Calculated properties

orthorhombic Pca2_1 ZrO₂ with Gd and Sc on 3.12% and 3.12% of the cation sites and compensating V_O on 1.56% of the O sites, stress-free, single Zr₃₀GdScO₆₃ special quasirandom structure, collective polarization reversal through the nonpolar tetragonal intermediate
functional: LDA
remark: the same calculation in r2SCAN+rVV10 missed its lab check; real films switch at far lower fields
intrinsic coercive field from the path's steepest slope (forward): 8.7 MV/cm
intrinsic coercive field from the path's steepest slope (backward): 8.3 MV/cm

polar orthorhombic (Pca21) ZrO2 with Gd on 6.25% of the cation sites, Sc on 6.25% of the cation sites and compensating vacancies on 3.12% of the O sites, stress-free, one quasi-random Zr28Gd2Sc2O62 cell, uniform polarization reversal with oxygen crossing the cation planes, through Pbcm
functional: r2SCAN
remark: the same calculation in r2SCAN+rVV10 missed its lab check; a more distorted form of the stress-free polar phase is lower; real films switch at far lower fields
intrinsic coercive field from the path's steepest slope (forward): 17.2 MV/cm
intrinsic coercive field from the path's steepest slope (backward): 17.8 MV/cm

wz-Al₀.₇₅Sc₀.₂₅N with a cation-site Ga concentration of 8.33%, (0001) film, -1% biaxial strain, Al₃₂Sc₁₂Ga₄N₄₈ SQS cell, homogeneous polarization switching via the h-BN-like structure
functional: LDA
remark: the same calculation in r2SCAN+rVV10 missed its lab check; real films switch at far lower fields
intrinsic coercive field from the path's steepest slope (forward): 30.1 MV/cm
intrinsic coercive field from the path's steepest slope (backward): 29.7 MV/cm

polar orthorhombic (Pca21) HfO₂ with V on 3.12% of the cation sites and N on 1.56% of the anion sites, unstressed, one Hf₃₁VO₆₃N SQS, uniform polarization inversion, SA-type oxygen displacement across the cation planes, Pbcm structure on the path
functional: r²SCAN+rVV10
remark: this method missed its lab check; real films switch at far lower fields
intrinsic coercive field from the path's steepest slope (forward): 16.6 MV/cm
intrinsic coercive field from the path's steepest slope (backward): 16.6 MV/cm

Ti-substituted Pca2₁ Hf₀.₅Zr₀.₅O₂, 6.25% of cation sites, Hf₁₅Zr₁₅Ti₂O₆₄ SQS (one configuration), (111) film strained biaxially by +3%, collective polarization reversal with role reversal of polar and spacer layers
functional: r²SCAN+rVV10
remark: this method missed its lab check; another path to the same state is lower; real films switch at far lower fields
intrinsic coercive field from the path's steepest slope (forward): 9.5 MV/cm
intrinsic coercive field from the path's steepest slope (backward): 8.7 MV/cm

orthorhombic Pca2_1 Hf₀.₅Zr₀.₅O₂ with Gd and Ce on 6.25% and 3.12% of the cation sites and compensating V_O on 1.56% of the O sites, all stresses relaxed to zero, one SQS model Zr₁₅Hf₁₄Gd₂CeO₆₃, homogeneous (not domain-wall) switching with polar and spacer layers swapped
functional: LDA
remark: the same calculation in r2SCAN+rVV10 missed its lab check; real films switch at far lower fields
intrinsic coercive field from the path's steepest slope (forward): 9.0 MV/cm
intrinsic coercive field from the path's steepest slope (backward): 6.0 MV/cm

polar orthorhombic (Pca21) ZrO2 with Sc on 3.12% of the cation sites and Nb on 3.12% of the cation sites, stress-free, one quasi-random Zr30ScNbO64 cell, uniform polarization reversal through the tetragonal structure
functional: PBEsol
remark: the same calculation in r2SCAN+rVV10 missed its lab check; real films switch at far lower fields
intrinsic coercive field from the path's steepest slope (forward): 10.4 MV/cm
intrinsic coercive field from the path's steepest slope (backward): 10.6 MV/cm

orthorhombic Pca2_1 Hf₀.₅Zr₀.₅O₂ with La and Ti on 12.5% and 6.25% of the cation sites and compensating V_O on 3.12% of the O sites, all stresses relaxed to zero, one SQS model Hf₁₃Zr₁₃La₄Ti₂O₆₂, homogeneous (not domain-wall) switching with polar and spacer layers swapped
functional: r²SCAN+rVV10
remark: this method missed its lab check; includes an atom's hop to another site; real films switch at far lower fields
intrinsic coercive field from the path's steepest slope (forward): 11.0 MV/cm
intrinsic coercive field from the path's steepest slope (backward): 3.0 MV/cm